First-principles data

one Ag atom on free-standing monolayer 1H-WSe2 with a vacancy of one W and all its six Se neighbours, where it lands / r2SCAN+rVV10 / Bader charge of Ag: -0.15 e / Hirshfeld moment of Ag: 0.14 μB / net spin moment: 5 μB / shortest Ag-W distance: 3.14 Å